Computed values

a single Pt adatom on bare MgO(100), unreacted with the surface | PBEsol (remark: the same calculation in r2SCAN+rVV10 missed its lab check; the program warned about an electronic state) | Eb = E_slab + E_atom − E_slab+atom: 2.89 eV
single Fe adatom on the W(110) surface, not reacted with the substrate | r²SCAN+rVV10 (remark: this method missed its lab check) | Eb = E_slab + E_atom − E_slab+atom: 4.51 eV